- amorphous In-Ga-Zn oxide (In:Ga:Zn = 2:3:1), O atom (neighbours Ga at 1.87 Å (which has 4 O), In at 2.09 Å (4 O), In at 2.14 Å (5 O); 2.57 Å from the defect) at an O vacancy with one H 3.3 Å away (charge 0; as H on metal; the missing O was bonded to 2 In, 1 Ga and 1 Zn; the metals nearest to the vacant site are In at 1.9 Å, In at 2.0 Å, In at 2.6 Å, In at 2.8 Å and Ga at 3.4 Å): HSE06 on r2SCAN geometries (remark: not checked against measurements; a learned potential made the glass; this form is never the stable one in HSE06) Fermi contact coupling A_iso of ¹⁷O -64.8 MHz, ¹⁷O hyperfine principal value (smallest in magnitude) -50.4 MHz, intermediate-magnitude ¹⁷O A-tensor principal component -50.5 MHz, largest-magnitude principal value of the ¹⁷O hyperfine tensor -93.4 MHz
- amorphous gallium zinc oxide with an atomic Ga:Zn ratio of 1:1, O atom (neighbours Ga at 1.90 Å (which has 3 O), Ga at 1.95 Å (4 O), Zn at 1.99 Å (4 O), Zn at 2.15 Å (4 O); 1.58 Å from the defect) at an O vacancy (charge +1; the missing O was bonded to 2 Ga and 1 Zn; nearest metals Ga at 1.6 Å, Ga at 2.0 Å, Zn at 2.4 Å, Zn at 3.1 Å and Zn at 3.2 Å): HSE06 on r2SCAN geometries (remark: not checked against measurements; a learned potential made the glass; this form is never the stable one in HSE06) Fermi contact coupling A_iso of ¹⁷O -47.9 MHz, ¹⁷O hyperfine principal value (smallest in magnitude) -37.7 MHz, intermediate-magnitude ¹⁷O A-tensor principal component -38.2 MHz, largest-magnitude principal value of the ¹⁷O hyperfine tensor -67.6 MHz
- amorphous gallium zinc oxide with an atomic Ga:Zn ratio of 1:5, O atom (neighbours Ga at 1.84 Å (which has 3 O), Ga at 1.88 Å (4 O), Zn at 2.05 Å (4 O); 2.51 Å from the defect) at an O vacancy (charge +1; the missing O was bonded to 1 Ga and 3 Zn; nearest metals Ga at 1.7 Å, Zn at 2.0 Å, Zn at 2.6 Å, Zn at 2.8 Å and Ga at 3.2 Å): r2SCAN meta-GGA (remark: not checked against measurements; a learned potential made the glass; this form is never the stable one in HSE06) Fermi contact coupling A_iso of ¹⁷O -35.8 MHz, ¹⁷O hyperfine principal value (smallest in magnitude) -18.4 MHz, intermediate-magnitude ¹⁷O A-tensor principal component -18.8 MHz, largest-magnitude principal value of the ¹⁷O hyperfine tensor -70.4 MHz
- amorphous In-Ga-Zn oxide (In:Ga:Zn = 4:2:3), O atom (neighbours Zn at 1.98 Å (which has 4 O), Zn at 2.03 Å (4 O), In at 2.10 Å (3 O), In at 2.17 Å (4 O); 2.88 Å from the defect) at an O vacancy holding one H (charge 0; as H on metal; the missing O was bonded to 2 In and 1 Zn; nearest metals Zn at 1.8 Å, In at 1.8 Å, In at 3.3 Å, Ga at 3.5 Å and In at 3.5 Å): r2SCAN meta-GGA (remark: not checked against measurements; a learned potential made the glass; it may ionize in a larger cell; this form is never the stable one in HSE06) Fermi contact coupling A_iso of ¹⁷O -72.0 MHz, ¹⁷O hyperfine principal value (smallest in magnitude) -60.0 MHz, intermediate-magnitude ¹⁷O A-tensor principal component -60.0 MHz, largest-magnitude principal value of the ¹⁷O hyperfine tensor -97.0 MHz